Crystal, Symmetry, Functional, Size of the S NMR quadrupolar coupling C_Q [MHz], Maximum sulfur nuclear quadrupole resonance (NQR) frequency [MHz]
C17H14CuN5S, P-1, r²SCAN+rVV10, 36.0, 18.1